Simulation summary

According to DFT-PBEsol, AlFeBiLaO$_{6}$ (space group R3, rhombohedral) (remark: not the ground state; without LO-TO splitting) has a highest-frequency Γ mode without LO–TO splitting of 688 1/cm.

According to hybrid DFT (HSE06), PbTe (space group P6$_{3}$/mmc, hexagonal) has a theoretical smallest valence-to-conduction band gap at the same k-point of 0.520 eV. As measured, PbTe (rocksalt, Fm-3m) has a smallest direct gap of 0.32 eV (300 K).

According to GLLB-SC, SrY2F8 (space group C2/m) has a theoretical smallest valence-to-conduction band gap at the same k-point of 12.84 eV.

At the DFT-PBEsol level, GaCuTi$_{4}$N$_{2}$ (space group P-6m2, hexagonal) shows a DOS within ~0.2 eV of E$_{F}$ of 0.601 states/eV per atom, a single-crystal elastic constant C11 of 309.0 GPa, a single-crystal elastic constant C12 of 95.11 GPa, a single-crystal elastic constant C13 of 109.1 GPa, a single-crystal elastic constant C33 of 285.9 GPa and a single-crystal elastic constant C44 of 35.99 GPa.

According to DFT-PBEsol, ZnNa$_{2}$KH$_{5}$ (space group Immm, orthorhombic) has an atomic volume of 13 Å3/atom.

At the DFT-PBEsol level, SrBa$_{2}$O$_{3}$ (space group Immm, orthorhombic) (remark: without LO-TO splitting) shows a highest-frequency Γ mode without LO–TO splitting of 322 1/cm.

At the DFT (r2SCAN) level, NbAlO$_{4}$ (space group P2/c, monoclinic) shows a shortest Al–X distance (X any atom) of 1.878 Å.

According to DFT (LDA), Ag2HgPbSTe3 (space group Cm) has an atomic volume of 30 Å3/atom.

At the PET-OMat-S+D3(BJ) (machine-learned potential) level, In2AlGaSSe3 (space group Cm) shows a modulus of rigidity (Hill average) of 17.02 GPa, a Hill Young's modulus E$_{H}$ of 42.86 GPa, a max. Γ phonon freq. (computed cell) of 369.1 1/cm, a mixing enthalpy with respect to Cm In$_{2}$Ga$_{2}$SSe$_{3}$ and Cm In$_{2}$Al$_{2}$SSe$_{3}$ of -6.104 meV/atom and a ν$_{VRH}$ of 0.259.

According to HSE12s, Tl$_{4}$CdSb$_{4}$Te (space group R3m, rhombohedral) has an atomic volume of 37 Å3/atom.

At the hybrid DFT (HSE06) level, Pt$_{2}$Ru$_{4}$NbTa (space group I4/mmm, tetragonal) shows a bulk modulus B$_{0}$ of 311 GPa.

At the PBE0+SOC level, Zn$_{2}$Mg$_{2}$S$_{3}$Te (space group Amm2, orthorhombic) (-3.6% [010] uniaxial strain) shows an atomic volume of 23 Å3/atom.

According to HISS, Cu$_{2}$TaTi (space group P2/m, monoclinic) has a DOS within ~0.2 eV of E$_{F}$ of 0.596 states/eV per atom and an average v$_{F}$ of 4.801 10⁵ m/s.

According to DFT (r2SCAN), MoMnTa$_{8}$ (space group P-1, triclinic) has a maximum distance from Mn to its first-shell neighbors of 2.715 Å.

At the DFT-PBEsol level, Zr$_{2}$TiWS$_{8}$ (space group C2/m, monoclinic) shows an E$_{f}$ of -1.2 eV/atom.

According to DFT-PBEsol, Pb3MgGeTe5 (space group R3m) has an atomic volume of 30 Å3/atom.

At the DFT (LDA) level, NiCuGa2 (space group I-4m2) shows an atomic volume of 12 Å3/atom.

At the r2SCAN+rVV10 level, NaO$_{3}$ (space group P2$_{1}$, monoclinic) (-1% [001] uniaxial strain) shows a theoretical band gap of 0.0 eV.

At the vdW-DF-cx level, Pd$_{2}$Au$_{3}$Ni$_{3}$ (space group C222, orthorhombic) shows a DOS within ~0.4 eV of E$_{F}$ of 1.343 states/eV per atom, a spin polarization around the Fermi energy of -53.45 % and a largest single-site spin moment (m$_{max}$) of 0.689 μB.

According to DFT (r2SCAN), Ta10ZrV (space group C2/m) has a theoretical band gap of 0.0 eV.

According to SCAN, InPdTiLi (space group F-43m, cubic) has a harmonic average of the effective mass of holes over crystal directions of 0.902 m_e.

According to rev-vdW-DF2, O (space group Cmcm, orthorhombic) (remark: without LO-TO splitting) has a highest-frequency Γ mode without LO–TO splitting of 1545 1/cm.

At the DFT-PBEsol level, Zn$_{3}$Mg$_{2}$S$_{3}$Te$_{2}$ (space group R3m, rhombohedral) (remark: without LO-TO splitting) shows a highest-frequency Γ mode without LO–TO splitting of 357 1/cm.

According to hybrid DFT (HSE06), InAlN2 (space group I-42d) (-1% uniaxial strain along [001]) has a theoretical band gap of 2.5 eV. In the lab, Al0.5In0.5N (alloy, wurtzite, P63mc) shows an optical gap of 2.56 eV (film, sputtered on sapphire, degenerate n-type 10^20-10^21 cm-3, Burstein-Moss shifted).